r2SCANh predicts that V_{Sn}⁰ in SnMnSr [No. 129] (cell size N_atoms = 24) has a calculated energy separation between the highest filled and lowest empty states of 0.000 eV and a maximum local spin moment of 4.591 Bohr magnetons. sX-LDA predicts that LaCu4In [F-43m] has a calculated energy separation between the highest filled and lowest empty states of 0.016 eV. HSE06 gives a neutral O interstitial in Ba5Sr2Au2 [P-3m1] (36-atom cell) (remark: doubtful: the moment doesn't fit the electron count, so bands are partly filled on this k-mesh) a calculated energy separation between the highest filled and lowest empty states of 0.000 eV, a M_tot per cell of 1 Bohr magnetons and a maximum local spin moment of 0.102 Bohr magnetons. HSE06 predicts that Fe_{W} in MoWSe₄ [No. 187] (1 out of 4) (remark: doubtful: the k-points may have missed a band edge, or a crossing of bands) has a calculated energy separation between the highest filled and lowest empty states of 0.108 eV. LDA predicts that C substituting for N (next to 2 Al, 1 Ga and 1 In) in InGaAl3N5 [Cm] (1 in 15) (remark: doubtful) has a calculated energy separation between the highest filled and lowest empty states of 0.000 eV. HISS gives V_{N}⁰ (4-fold site) in ZrGeSiN₄ [No. 24] (cell size N_atoms = 28) a calculated energy separation between the highest filled and lowest empty states of 1.154 eV, a M_tot per cell of 1 Bohr magnetons and a maximum local spin moment of 0.084 Bohr magnetons. HISS gives Bi_{Mg} in orthorhombic MgGeN₂ (x_Bi = 12.5%) a calculated energy separation between the highest filled and lowest empty states of 1.520 eV, a M_tot per cell of 1 Bohr magnetons and a maximum local spin moment of 0.199 Bohr magnetons. rev-vdW-DF2 gives P substituting for S (site 2 of 2) in Mo4S2SeTe5 [P3m1] (1 in 6) a calculated energy separation between the highest filled and lowest empty states of 0.000 eV. HSE06 predicts that V_{Co}⁰ in CrCoMgS₄ [No. 74] (cell size N_atoms = 28) has a calculated energy separation between the highest filled and lowest empty states of 0.000 eV, a M_tot per cell of 9 Bohr magnetons and a maximum local spin moment of 2.849 Bohr magnetons. LDA gives Cd substituting for In (next to 4 As) in In5As3S3 [Pm] (1 in 15) a calculated energy separation between the highest filled and lowest empty states of 0.000 eV. PBEsol+D3(BJ) predicts that Si_{As} (site 1 of 2) in In₄P₃As [No. 156] (1 out of 6) has a calculated energy separation between the highest filled and lowest empty states of 0.000 eV. DD-PBE0 predicts that N_{O} (site 1 of 2) in Zn₃K₂O₄ [No. 15] (1 out of 16) has a calculated energy separation between the highest filled and lowest empty states of 3.087 eV, a M_tot per cell of 1 Bohr magnetons and a maximum local spin moment of 0.637 Bohr magnetons. HSE06 gives V_{Cu}⁰ in ZrMnCu₂S₄ [No. 42] (cell size N_atoms = 32) a calculated energy separation between the highest filled and lowest empty states of 0.000 eV. SCAN+rVV10 predicts that a neutral P vacancy (site 5 of 5) in In6P5As [Pm] (24-atom cell) has a calculated energy separation between the highest filled and lowest empty states of 0.000 eV. TPSS predicts that V_{Cd}⁰ in Fe₂CdO₄ [No. 141] (cell size N_atoms = 28) (remark: doubtful: the run may have ended in a false, metastable or unconverged electronic or spin state) has a calculated energy separation between the highest filled and lowest empty states of 0.026 eV. r2SCANh gives H₂VO₃ [No. 15] a calculated energy separation between the highest filled and lowest empty states of 2.338 eV and a maximum local spin moment of 0.816 Bohr magnetons.